Computed values

[r2SCAN meta-GGA] cubic CaTiO3 in Pm-3m (remark: doubtful): hole effective mass (harmonic mean over directions) = 1.161 m_e